Calculated properties

With r2SCAN, we obtain for neutral antisite copper on the palladium sublattice (Cu<sub>Pd</sub>) in Pd<sub>2</sub>CuIn (P4/mmm) (32 atoms/cell) a mean outward displacement of first-shell atoms from the defect site of -0.025 Å and a maximum host-atom displacement Δr<sub>max</sub> of 0.064 Å. With HSE06, we obtain for In substituting for Cd (site 3 of 3) in CdHgTe2 (P3m1) (1 in 9) a calculated largest eigenvalue gap in the neighborhood of the Fermi level of 0.354 eV and a calculated gap between the highest occupied and lowest unoccupied levels of 0.000 eV. Calculations on a sulfur-on-nitrogen substitution (S<sub>N</sub>) in Fe<sub>7</sub>GaN<sub>2</sub> (Fm-3m) (site fraction 1/8) with mBEEF (remark: doubtful: it includes the strain energy of another functional's geometry) yield a substitution energy of 1.95 eV. With r2SCAN, we obtain for the (11-20) surface of AgCu3Al2 (P3m1) (5.5 Å film) (remark: doubtful: the cells may differ in a second way, such as a distortion that only some of them made, so their differences needn't come from the stated change) a surface energy of 1.22 J/m2. Calculations on a neutral copper vacancy (V<sub>Cu</sub>) (site 1 of 4) in HfCu<sub>8</sub>In<sub>3</sub> (P3m1) (36 atoms/cell) with r2SCAN yield a mean outward displacement of first-shell atoms from the defect site of -0.073 Å and a maximum host-atom displacement Δr<sub>max</sub> of 0.086 Å. With HSE06, we obtain for the (110) Nb<sub>2</sub>VMo surface (F-43m) (slab thickness = 8.9 Å) a WF of 4.56 eV. Calculations on Ir substituting for Ru in Y3RuO7 (C2221) (1 in 4) with r2SCAN (remark: not the ground state) yield a length of lattice vector a of 7.414 Å, a b-axis length of 10.42 Å, a lattice parameter c of 7.360 Å, a mean distance between the dopant and its 6 nearest neighbours of 1.961 Å and a per-atom volume change ΔV/V<sub>0</sub> of 0.041 %. With r2SCAN, we obtain for a selenium-on-tellurium substitution (Se<sub>Te</sub>) in Hf<sub>6</sub>NiTe<sub>2</sub> (P31m) (site fraction 1/6) an electronic DOS in a window of about ±0.4 eV centered on the Fermi energy of 0.570 states/eV per atom. Calculations on NbMo (Pm-3m) with LDA (remark: doubtful: it includes the strain energy of another functional's geometry) yield a formation enthalpy of -0.10 eV/atom. With SOGGA, we obtain for a zinc-on-nickel substitution (Zn<sub>Ni</sub>) (site 1 of 4) in Ni<sub>9</sub>In<sub>2</sub>Sn (P4/mmm) (site fraction 1/36) (remark: doubtful: it includes the strain energy of another functional's geometry) a substitution energy of -0.16 eV. With HSE06, we obtain for CdGeBr4 (C2/m) (remark: doubtful) a harmonic mean of the directional hole effective masses of 1.224 m₀. With SCAN+rVV10, we obtain for neutral hydrogen in an interstitial position (H<sub>i</sub>) in Na<sub>2</sub>CaSnBr<sub>6</sub> (R3) (30 atoms/cell) a calculated largest eigenvalue gap in the neighborhood of the Fermi level of 2.475 eV and a calculated gap between the highest occupied and lowest unoccupied levels of 0.934 eV. Calculations on a neutral titanium vacancy (V<sub>Ti</sub>) in Ti<sub>2</sub>TaNbC<sub>4</sub> (I4/mmm) (32 atoms/cell) with r2SCAN+SOC yield an electronic DOS in a window of about ±0.4 eV centered on the Fermi energy of 0.258 states/eV per atom. With r2SCAN, we obtain for Cr<sub>2</sub>Pd<sub>2</sub>AgAu<sub>3</sub> (Fmmm) an average distance d<sub>avg</sub> from Ag to the 12 nearest atoms of 2.838 Å. With MACE-MPA-0 (machine-learned potential), we obtain for Pt<sub>3</sub>Cu<sub>4</sub> (R3) a formation enthalpy of -0.11 eV/atom. With MS0, we obtain for Al substituting for Pt (site 3 of 3) in Pt5Au (P4/mmm) (1 in 20) an electronic DOS in a window of about ±0.4 eV centered on the Fermi energy of 1.130 states/eV per atom. Calculations on the (100) surface of Sr2Ti2AsSbOF2 (I4mm) (8.1 Å film) with PBEsol yield an electron affinity of 2.57 eV. Calculations on I substituting for Se (next to 3 Ti) in TiSn2S2Se4 (P-3m1) (1 in 16) with TASK yield a calculated largest eigenvalue gap in the neighborhood of the Fermi level of 0.383 eV and a calculated gap between the highest occupied and lowest unoccupied levels of 0.000 eV. Calculations on Mg substituting for Bi in a sheet of BiSb3S3Te3 (1 in 4) with r2SCAN yield a largest on-site spin moment of 0.064 μB. With HSE06, we obtain for LaYBi (P4/nmm) a calculated E<sub>gap</sub> of 0.00 eV. Calculations on the (10-10) Ba<sub>2</sub>Al surface (P-62m) (slab thickness = 7.6 Å) with PBEsol yield an electronic DOS in a window of about ±0.2 eV centered on the Fermi energy of 1.470 states/eV per atom. Calculations on the (11-20) In<sub>5</sub>NAs<sub>3</sub>Sb surface (R3m) (slab thickness = 6.3 Å) with HSE06 yield a calculated E<sub>gap</sub> of 1.15 eV. Calculations on the (100) BaMgAg surface (I4/mmm) (slab thickness = 7.1 Å) with r2SCAN yield a surface energy of 0.53 J/m2. Calculations on a silicon-on-gallium substitution (Si<sub>Ga</sub>) (next to 4 Co and 4 Fe) in FeCo<sub>3</sub>Ga<sub>4</sub> (P4/mmm) (site fraction 1/16) with PBEsol yield an electronic DOS in a window of about ±0.4 eV centered on the Fermi energy of 0.654 states/eV per atom, a net magnetic moment of the simulation cell (spin only) of 0.000 μB and a largest on-site spin moment of 0.000 μB.